First-principles data

Compound; System; Functional; Remark; Result
the gas-phase dissociative ionization e⁻ + B2Br4 → BBr2BBr + Br⁺ + 2 e⁻; parent molecule: diboron tetrabromide; r2SCAN-D4//ωB97X-D3(BJ); not checked against measurements; 0 K thermochemical threshold energy 15.61 eV
gas-phase dissociative ionization e⁻ + AlMe2(nPr) → AlMe(nPr) + CH3⁺ + 2 e⁻; -; ωB97M-V//ωB97X-D3(BJ); not checked against measurements; 0 K thermochemical threshold energy 13.38 eV
the reaction COOH* → CO* + OH* on Ru/Si-terminated CsCl-type RuSi(110); -; rev-vdW-DF2; this method missed its lab check; energy barrier for the surface reaction from the adsorbed initial state 0.35 eV
amorphous InGaZnO4 cooled from the melt at 270 K/ps; "Zn atom (bonded to 4 O; 3.25 Å from the defect) at interstitial H (charge +1; as a hydroxyl; nearest metals Zn at 2.3 Å, In at 2.6 Å, Ga at 2.6 Å, Zn at 2.7 Å and In at 3.0 Å)"; LAK on r2SCAN geometries; "such values missed their lab check; a learned potential made the glass; the sign means little, as η is near 1"; ⁶⁷Zn quadrupolar coupling constant C_Q -18.6 MHz